Calculations on a Si vacancy with added 3 H near the interface of HfO2/SiO2 on Si(001) (3.0 Å below the upper SiO2/Si(001) interface (interface 1), in the Si) with r2SCAN meta-GGA (remark: one site in one model; not checked against measurements) yield a binding energy (positive if bound) relative to 3 separate atoms of interstitial H 6.5 Å into the Si (Fermi level at the CBM of Si) of 6.19 eV.